Computed values

Formula, Symmetry, Case, Theory, Remark, Result, experiment
trigonal TiNb2, P-3m1, -, r2SCAN meta-GGA, -, cell volume per atom 17.8 Å^3/atom, -
KNb3O7, I-4m2, -, DFT (PBEsol), -, total magnetic moment per atom 0.00 Bohr magnetons per atom, -
Na3N, Pm-3m, -, B3LYP, -, ρ_calc 1.32 g/cm3, -
tetragonal MgPd6BBi, P4/nmm, -, "PBEsol, at 300 K with vibrations", -, V(300 K) from PBEsol including phonons 15.36 Å^3/atom, -
rhombohedral TaS2, R-3m, -, optB86b-vdW, -, E_f -1.10 eV/atom, TaS2 (hexagonal): formation enthalpy -354 kJ/mol (298 K)
tetragonal SrIrGe3, I4mm, "wavelength: 532, thickness: 10", "PBEsol, for the best-conducting or the mean polarisation", above a zero of ε1 at 1.10 eV that is too damped to count, first plasmon energy Ep (best-conducting or mean polarisation) 15.41 eV, -
Li4PdBi5, P4/mmm, -, r2SCAN+rVV10, -, total magnetic moment per atom 0.00 Bohr magnetons per atom, -
orthorhombic ZrMoSi, Pnma, -, r2SCAN meta-GGA, -, cell volume per atom 16.9 Å^3/atom, -
cubic CaCdIn6, Fm-3m, "wavelength: 633, thickness: 10", "PBEsol, for the best-conducting or the mean polarisation", -, first plasmon energy Ep (best-conducting or mean polarisation) 10.75 eV, -
BaPt2, P6/mmm, -, r2SCAN meta-GGA, -, ρ_calc 11.28 g/cm3; formation energy ΔEcp relative to the most competing phases 17 meV/atom; atomisation energy per atom 5.31 eV/atom; density of states at the Fermi energy 0.11 per eV per atom, -
orthorhombic TiW2NiB3, Cmc2_1, -, r2SCAN+rVV10, -, total magnetic moment per atom 0.00 Bohr magnetons per atom, -
Heusler ScNi2In, -, -, "phonons alone in PBEsol, at 300 K", -, 300 K mean free path of conduction electrons 7.0 nm, -
rhombohedral CsRhS2, R3m, -, DFT (PBE), -, cell volume per atom 22.9 Å^3/atom, -
monoclinic Pb2TeO5, C2/c, -, "r2SCAN, averaged at 300 K", -, average hole effective mass 1.58 m₀, -
tetragonal YPt2Ga2, I4/mmm, -, r2SCAN meta-GGA, -, "hyperbolic window width ΔE 0.00 eV; CIELAB chroma 27; CIELAB L* 82; red–green coordinate a* 6; color coordinate b* 27; minimum principal-axis plasma energy ħω_p,min 5.34 eV", -
rhombohedral MgSnN2, R-3m, -, r2SCAN meta-GGA, -, hole effective mass in the heaviest direction 2.534 m₀; energy separation to the next band at the valence band maximum 0.61 eV, -